Simulation summary

Zr3O [R-3c, no. 167] by HSE06 → DOS within ~0.4 eV of EF 0.321 states/eV per atom
Ag5Cu2 [I4/mmm, no. 139], Li dopant on an Ag site (Li_Ag) (site 3 of 3), on 1 of 25 sublattice sites by PBEsol → DOS within ~0.4 eV of EF 0.277 states/eV per atom
barium iron tantalate (Ba2FeTaO6) [P4/mmm, no. 123] by PBEsol (remark: not the ground state) → DOS within ~0.4 eV of EF 0.214 states/eV per atom, degree of spin polarisation around EF -43.20 %, max. atomic spin moment ms 3.251 μB
UOs2 [P6_3/mmc, no. 194] by r2SCAN → DOS within ~0.4 eV of EF 1.580 states/eV per atom